Computed values

Formula & Space group & Case & Theory & D(E) averaged from about 0.2 eV below to about 0.2 eV above EF [states/eV per atom] \\
\hline
Ag1 Au1 Sc1 & - & slab model of the (110) surface, about 7 Å thick, with cadmium in place of the outermost silver & GAM & 0.564 \\
tetragonal In1 Pt1 Rh2 (100) & I4/mmm, No. 139 & 4.0 Å thick film & PBEsol & 1.463 \\
Ti3Mo2Pt & P4/mmm & - & LDA & 0.962 \\
Ti2Ni2Al & P4/mbm & - & PBEsol & 0.650 \\